{"compound": "C1 Si1 Ti1 W1", "space_group": "R3m", "system": "-1.2% biaxial strain in the (0001) plane", "method": "r²SCAN", "unit-cell edge length a [angstrom]": 3.037, "c-axis lattice parameter [angstrom]": 19.43, "density ρ [g cm⁻³]": 8.722, "avg. NN distance rNN [angstrom]": 2.242, "d_min(Ti–first shell) [angstrom]": 2.087, "distance from titanium to the furthest atom in its first coordination sphere [angstrom]": 2.087}
{"compound": "Ta5VPt2", "space_group": "P-4m2", "system": "spins alternating (100) planes", "method": "PBEsol", "unit-cell edge length a [angstrom]": 5.069, "c-axis lattice parameter [angstrom]": 5.108, "density ρ [g cm⁻³]": 17.03, "avg. NN distance rNN [angstrom]": 2.607}
{"compound": "Cr2 Rh3", "space_group": "I4/mmm", "method": "r²SCAN", "unit-cell edge length a [angstrom]": 2.651, "c-axis lattice parameter [angstrom]": 18.27, "density ρ [g cm⁻³]": 10.67, "avg. NN distance rNN [angstrom]": 2.551, "d_min(Rh–first shell) [angstrom]": 2.535, "distance from rhodium to the furthest atom in its first coordination sphere [angstrom]": 2.802}
{"compound": "Fe1 Ru2 Ti3", "space_group": "P4/mmm", "system": "at 12 GPa", "method": "PBEsol", "unit-cell edge length a [angstrom]": 2.960, "c-axis lattice parameter [angstrom]": 8.861, "density ρ [g cm⁻³]": 8.589, "avg. NN distance rNN [angstrom]": 2.552}